Computed values

formula, space group, case, theory, remark, result
low-cristobalite SiO2 (101) facet terminated by single silanols at 4.9/nm², -, "surface O atom (bonded to H and Si, and to Ga of the adsorbate; donating an H bond to O; 0.1 Å below the adsorbate-free surface's top heavy atom) beside the adsorbed product of the step O-GaMe2* + NH3 → O-GaMe(NH2)* + CH4 (earlier: GaMe3 binds at O-H and loses Me as CH4), θ = 0.61 nm⁻²", r²SCAN on r²SCAN+rVV10 geometries, the product may have lower forms, "Bader charge of O (ground state) -1.47 e; Bader charge of O (with the core hole, counting its charge) -0.90 e"
m-hafnium oxide, -, "defect pair of a strontium substitutional on hafnium and a tantalum substitutional on hafnium (Sr_Hf–Ta_Hf), net charge -1 e", r2SCAN, -, "Bader charge of O (one atom 1.3 Å from the defect's centre) -1.24 e; Bader charge of O (one atom 1.4 Å from the defect's centre) -1.22 e; Bader charge of O (one atom 2.4 Å from the defect's centre) -1.26 e; Bader charge of O (one atom 2.7 Å from the defect's centre, the lower in value of 2 sorts there) -1.35 e; Bader charge of O (one atom 2.7 Å from the defect's centre, the higher in value of 2 sorts there) -1.28 e; Bader charge of O (one atom 2.8 Å from the defect's centre) -1.33 e"
alpha-Al2O3, R-3c, "Ge on Al's site next to Hf on Al's site, charge -2", r2SCAN, -, Bader charge of O (mean over 3 atoms 6.1 Å from the defect's centre) -1.66 e